Crystal, Symmetry, System, Method, Theoretical band gap [eV]
CrF3, R-3c, (10-10)-layered antiferromagnetic order, PBEsol+U, 2.55